Simulation summary

Within LDA, triclinic Sn$_3$SiAs$_4$S$_4$ (P1) (remark: doubtful: it includes the strain energy of another functional's geometry) is found to have an alloy formation enthalpy from the P$\bar{1}$ parent compounds SiAsS and SnAsS of 7.461 meV atom⁻¹.

Within rev-vdW-DF2, SnSi3As4S4 (P1) (remark: doubtful: the cell and its end members may not have kept one structure) is found to have an alloy formation enthalpy from the P$\bar{1}$ parent compounds SiAsS and SnAsS of 9.917 meV atom⁻¹.